First-principles data

Compound  Case  Method  Remark  Work function [eV]
ZrVSe4  atomically thin sheet  PBE  -  5.50
TaS2  sheet, +1% biaxial strain in its plane  MS2  -  6.08
PtNbS4  atomically thin sheet  PBE  -  5.33
CuSr2O2I2  atomically thin sheet  PBE  -  5.90
CoCrSeTe  atomically thin sheet  revPBE  doubtful  4.21
TiZrP2Cl2  atomically thin sheet  PBE  doubtful  5.55
titanium(III) bromide (TiBr3)  atomically thin sheet, -0.75% in-plane biaxial strain  PBEsol  -  4.88
MoReSe4  sheet, +0.75% uniaxial strain along a shortest lattice vector  PBE  -  4.28
MoTaTe4  atomically thin sheet  rev-vdW-DF2  -  5.17
niobium(IV) telluride (NbTe2)  atomically thin sheet, lattice parameters set to MoTe2 values  PBEsol  -  4.91
LaLuTe6  atomically thin sheet  vdW-DF-C09  -  5.19
vanadium(IV) selenide (VSe2)  atomically thin sheet  PBEsol  -  5.04
ZrYCl2  atomically thin sheet, +3.6% in-plane biaxial strain  LDA  doubtful  5.02
iron dichloride (FeCl2)  atomically thin sheet  AM05  -  5.34
elemental silicon (Si)  atomically thin sheet  PBE+D3(BJ)  -  4.79
W2TaS3Se3  atomically thin sheet  r2SCAN  -  5.56